DFT results

PBE+D3 predicts that the (100) surface of AgCu₂Al₃O₆ (space group C2/m) (t_film = 6.5 Å) has an ionization energy of 5.41 eV.
DFT (PBE) predicts that indium on the hafnium site (site 2 of 2) in RuHf₂NbO₈ (space group Cmm2) (substituted fraction x = 1/4) (remark: doubtful: the average over energy may be far from the value at the Fermi level itself, and can even change the other way) has a density of states within about 0.4 eV of the Fermi level of 0.305 states/eV per atom and a spin polarisation near the Fermi level of -82.24 %.
WC predicts that the (001) surface of gallium(II) chloride (space group Pnna) (t_film = 4.7 Å) has an ionization energy of 6.66 eV.
PBE+D3(BJ) gives a neutral aluminum vacancy defect (next to 1 As and 3 Bi) in Al₂AsBi (space group P3m1) (36-atom supercell, referenced to the pure elements) (remark: doubtful: it includes the strain energy of another functional's geometry) a formation energy of 1.04 eV.
hybrid DFT (HSE06) predicts that a neutral zinc-on-silicon antisite defect in ilmenite-type zinc metasilicate (40 atoms/cell) has a theoretical widest gap near the Fermi level of 4.138 eV, a theoretical gap between filled and empty levels of 0.988 eV, a net spin moment of the cell of 2 μB and a largest spin moment on one atom of 0.223 μB.
DFT (PBEsol) predicts that the (001) surface of Mg₂ZnO₃ (space group Immm) (t_film = 4.5 Å) has a surface energy of 2.35 J/m².
In experiments on MgSiO3 (enstatite, Pbca), the band gap is 8.8 eV (300 K, normal-incidence specular reflectance). HSE06@PBE predicts that MgSiO3 (space group C2/m) has a theoretical band gap of 6.51 eV.
rev-vdW-DF2 gives a 2D sheet of Sn₂Ge₂SSe₃ (space group Pm) (layer number N = 1) (remark: doubtful) an electron affinity of 4.10 eV.
DFT (PBEsol) gives the (100) surface of BaPtSi₃ (space group I4mm) (t_film = 4.4 Å) a surface energy of 0.97 J/m².
rev-vdW-DF2 predicts that a neutral Se vacancy (site 1 of 4) in WMo3Se8 (space group Pmm2) (24-atom cell, from the pure elements) has a formation energy of 3.04 eV.
Experimentally, TiO2 (rutile, P42/mnm) has a mean surface energy of 2.2 J/m² (surface enthalpy). DFT (PBEsol) predicts that the (100) surface of bronze-phase titania (t_film = 5.9 Å) (remark: doubtful: it includes the strain energy of another functional's geometry) has a surface energy of 0.49 J/m².
DFT (PBE) predicts that a neutral Ag vacancy (next to 6 Br) in Ag3IBr2 (space group P-3m1) (24-atom cell) (remark: doubtful) has a net spin moment of the cell of 0.290 μB and a largest spin moment on one atom of 0.026 μB.